Calculated properties

compound; symmetry; case; theory; result
zircon scandium orthovanadate; -; Re_{V}, site fraction 1/8; HSE06 hybrid DFT; "length of lattice vector a 6.778 Å; unit cell dimension c 6.158 Å; ⟨d⟩ from the doped site to its 4 NNs 1.817 Å; relative change in mean atomic volume 1.078 %"
ordered LaSi0.125Ge0.875; Cm; -; PET-MAD-S 1.6 (machine-learned potential); V/N 27 Å3/atom
Mg2C; Fm-3m; (111) surface, 12.5 Å film; HSE06 hybrid DFT; surface energy 1.0 J/m2
TiCu3O4; Cm; -; r2SCAN meta-GGA; smallest interatomic separation 1.805 Å
Ba3Cu2O5; -; film, in (010) orientation,, thickness ≈ 8 Å, indices referred to the ordered cell, Pb substituted for the outermost Ba; SOGGA; electron work function 3.6 eV
Mg2ScZn9; C2/m; neutral Sc_{Mg}, 36-site supercell, all Δμ = 0 relative to the elemental phases; r2SCAN+D3(BJ); formation energy E_f -1.2 eV
MgCd4ZnS6; Pm; neutral V_{Cd} (site 2 of 4), 24-atom supercell; r2SCAN meta-GGA; "net spin magnetic moment per cell 2 Bohr magnetons; highest spin moment of any atom 0.377 Bohr magnetons"
Cd2ZnSeTe2; I-4m2; -; optB88-vdW; "reciprocal of the direction-averaged inverse hole effective mass 0.123 m_e; G_Hill 14.84 GPa; Hill-averaged Young's modulus 39.77 GPa; C11 65.35 GPa; C12 22.90 GPa"